Sc₂PtB₃C₃Bi (R3, No. 146); r²SCAN; density: 6.59 g/cm³; cohesive energy: 6.22 eV/atom
Dy₂YPbB (101) (P4/mmm, No. 123); r²SCAN; work function: 2.3 eV
BaB₂Se₆ (Cmce, No. 64), temperature: 300, bands: hse06, carriers: holes, doping: 19; AMSET (r2SCAN's bands fitted to HSE06's, with spin-orbit coupling); Seebeck coefficient with 10¹⁹ holes per cm³ at 300 K by AMSET: 248 μV/K
Nd₂BeO₄ (Pna2₁, No. 33); HSE (remark: 4f levels left out); calculated least direct gap: 5.04 eV
SiSe (Cmc21), (011) surface; r2SCAN+D4 (remark: may be polar); surface energy: 0.2 J/m2
Mn2HfO6 (P-31m); r2SCAN+U; largest atomic moment: 2.57 μB; magnetisation: 0.00 T; lead of parallel spins over the best other order: -2 meV per magnetic atom
Sc₂SiSe (Cmcm, No. 63), spin-orbit: if heavy; phonons alone in r2SCAN, at 300 K; phonon-limited resistivity at 300 K in r2SCAN, with any correction for spin-orbit coupling: 33.34 μΩ cm; mean free path of electrons at 300 K in r2SCAN, with any correction for spin-orbit coupling: 6.9 nm
Rb₂ZnSnTe₄ (C2/c, No. 15); r2SCAN+rVV10; shear modulus: 7 GPa; Young's modulus: 19 GPa
LiCoBeSi (331) (F4̄3m, No. 216), spin polarisation off; r²SCAN; surface energy: 1.4 J/m2
LiTi₄N₄ (I4/m, No. 87); GGA-PBEsol; density: 4.55 g/cm³; energy above competing phases: 59 meV/atom; states at Fermi level: 0.36 per eV per atom
Al₂Ge₂S₇ (Pmn2₁, No. 31); r²SCAN; bulk modulus: 24 GPa
ordered TiTa₀.₅Nb₀.₅O₄ (P1, No. 1); HSE06, on the structure from r2SCAN+U, of the electrons alone, at long wavelengths; refractive index: 2.270; birefringence: 0.131